{"formula": "Ru4Rh3", "sg": "P63/m", "xc": "LDA", "density of states within about 0.4 eV of the Fermi level [states/eV per atom]": 1.048}
{"formula": "RuRhNi2", "sg": "I-4m2", "xc": "HSE12s", "density of states within about 0.2 eV of the Fermi level [states/eV per atom]": 0.710, "mean Fermi velocity [10⁵ m/s]": 4.684}